Simulation summary

compound  space group  system  method  N↑ − N↓ summed over all O atoms [electrons]  N↑ − N↓ summed over all Si atoms [electrons]  N↑ − N↓ summed over all Zn atoms [electrons]
quartz (SiO2)  #154  Zn_{Si} center, defect charge -1, electron spin 1/2, point symmetry ~C2  DD-PBE0 on HSE06 geometries  0.85  0.00  0.15